r2SCAN meta-GGA gives an O atom (bonded to 2 In and 1 Ga; 2.92 Å from the defect) at interstitial H (charge +1; as a hydroxyl; nearest metals In at 2.6 Å, In at 2.7 Å, In at 2.7 Å, Ga at 2.8 Å and In at 3.0 Å) in amorphous In-Ga-Zn oxide (In:Ga:Zn = 3:2:1) (remark: not checked against measurements; a learned potential made the glass; without the cell's charged background, about 0.2 eV higher per unit of positive charge; with the core hole its sign may differ) an O 1s XPS binding energy shift (initial-state approximation) referenced to the mean of all O sites in the defect-free film of -0.39 eV and a change in the atom's initial-state O 1s binding energy on introducing the defect of 0.00 eV.
r2SCAN molecular dynamics predicts that the recoil ejection of TiF from the surface of F-modified TiN(100) (1.4 F nm⁻² added to the bare surface) (recoil group: whole TiF, direction: outward normal, Ti-N bonds to surface: 5, depth of group's Ti below highest atom: 1.83 Å, cell: 0.71 nm², temperature: 0 K) (remark: not checked against measurements; the threshold for a recoil of one of its atoms alone could be quite different) has a recoil energy at the ejection threshold of 8.53 eV and a threshold recoil energy divided by the unrelaxed removal energy of 1.03.